1. tetragonal Tb2Ti2O5S2 (I4/mmm), hydrogen interstitial, in the growth that favours it most: r2SCAN with HSE06 band edges formation energy (charge +1, Fermi level at VBM) 0.11 eV, formation energy (charge -1, Fermi level at VBM) 3.61 eV
2. tetragonal AgInGeTe4 (I-4), substitutional tin on the indium site, in the growth that favours it most: r2SCAN+rVV10 with HSE06 band edges formation energy (charge +1, Fermi level at VBM) -0.24 eV, formation energy (charge 0, Fermi level at VBM) 0.60 eV, formation energy (charge -1, Fermi level at VBM) 1.50 eV
3. orthorhombic NaLaGa4S8 (Fddd), sodium vacancy defect, in the growth that favours it most: r2SCAN with HSE06 band edges (remark: further charges may be stable) formation energy (charge +1, Fermi level at VBM) 1.52 eV, formation energy (charge 0, Fermi level at VBM) 1.31 eV, formation energy (charge -1, Fermi level at VBM) 1.83 eV
4. Rb2Pt3S4 (Fmmm), O on S's site, in the growth that favours it most: r2SCAN+rVV10 with HSE06 band edges formation energy (charge +1, Fermi level at VBM) 1.56 eV, formation energy (charge 0, Fermi level at VBM) 1.65 eV, formation energy (charge -1, Fermi level at VBM) 3.92 eV, formation energy (charge -2, Fermi level at VBM) 6.34 eV
5. BiGaIr2S6 (P21/m), Mg on Ga's site, in the growth that favours it most: r2SCAN with HSE06 band edges formation energy (charge 0, Fermi level at VBM) 1.41 eV, formation energy (charge -1, Fermi level at VBM) 1.45 eV
6. tetragonal CuMg2GaS4 (I-42m), gallium antisite on the magnesium site, in the growth that favours it most: r2SCAN with HSE06 band edges formation energy (charge +1, Fermi level at VBM) -1.37 eV, formation energy (charge -1, Fermi level at VBM) 3.88 eV
7. monoclinic Ca5(BO3)3F (Cm), boron vacancy defect, site 2a at 0.35 0 0.68, in the growth that favours it most: r2SCAN with HSE06 band edges formation energy (charge +2, Fermi level at VBM) 0.78 eV, formation energy (charge +1, Fermi level at VBM) 1.39 eV, formation energy (charge 0, Fermi level at VBM) 3.57 eV, formation energy (charge -1, Fermi level at VBM) 5.46 eV, formation energy (charge -2, Fermi level at VBM) 9.28 eV, formation energy (charge -3, Fermi level at VBM) 13.24 eV
8. cadmium germanium phosphide chalcopyrite, germanium antisite on the cadmium site, in the growth that favours it most: r2SCAN with HSE06 band edges formation energy (charge +2, Fermi level at VBM) -0.42 eV, formation energy (charge +1, Fermi level at VBM) 0.32 eV, formation energy (charge 0, Fermi level at VBM) 1.31 eV, formation energy (charge -1, Fermi level at VBM) 3.12 eV, formation energy (charge -2, Fermi level at VBM) 5.03 eV
9. tetragonal CuGa3As2Se2 (P-4m2), selenium vacancy defect, in the growth that favours it most: r2SCAN with HSE06 band edges formation energy (charge -1, Fermi level at VBM) 3.22 eV, formation energy (charge -2, Fermi level at VBM) 3.44 eV
10. ScInS2 (R-3m), In on S's site, in the growth that favours it most: r2SCAN with HSE06 band edges (remark: further charges may be stable) formation energy (charge -3, Fermi level at VBM) 3.84 eV
11. monoclinic LiPrO2 (P2_1/c), lithium antisite on the praseodymium site, in the growth that favours it most: r2SCAN with HSE06 band edges (remark: further charges may be stable) formation energy (charge 0, Fermi level at VBM) 3.16 eV, formation energy (charge -1, Fermi level at VBM) 3.82 eV, formation energy (charge -2, Fermi level at VBM) 5.00 eV
12. cubic Cu6SnWSe8 (F-43m), substitutional fluorine on the selenium site, site 16e at 0.38 0.38 0.38, in the growth that favours it most: r2SCAN with HSE06 band edges formation energy (charge +1, Fermi level at VBM) 0.51 eV, formation energy (charge 0, Fermi level at VBM) 1.54 eV, formation energy (charge -1, Fermi level at VBM) 2.61 eV